When AlRbS₂ (space group C2/c, #15) is calculated with PET-MAD-S 1.6+D3(BJ) (machine-learned potential), the volume is 27.6 Å³/atom.
When ordered InP₀.₄As₀.₆ (space group C2, #5) is calculated with HSE, the volume is 27.3 Å³/atom.